Au5Cu2Ni2 [Imm2]; r²SCAN (remark: doubtful: it includes the strain energy of another functional's geometry); ΔH_mix relative to Au5Cu4 (I4/mmm) and Au5Ni4 (I4/mmm) 0.446 meV atom⁻¹